{"compound": "Ba₂ThCd₂Sb₄", "space_group": "C2/m", "method": "r2SCAN+rVV10", "per-atom electron population of the occupied Ba(5p) states": 6.0, "occupied Ba 5p band centre relative to the VBM [eV]": -13.98, "per-atom electron population of the occupied Th(6d) states": 2.6, "per-atom electron population of the occupied Th(5f) states": 0.6, "occupied Th 5f band centre relative to the VBM [eV]": -1.19, "per-atom electron population of the occupied Cd(4d) states": 10}
{"compound": "Pd₆SnTe₂", "space_group": "I4mm", "method": "r2SCAN meta-GGA", "bare plasma frequency ω_pl [eV]": 3.45, "Fermi velocity v_F (rms) [×10⁵ m/s]": 4.60, "ρλ [×10⁻¹⁶ Ω m²]": 21.2, "ħω_p,min [eV]": 1.83, "ħω_p (max) [eV]": 4.03, "ρλ product along the best axis [×10⁻¹⁶ Ω m²]": 15.7}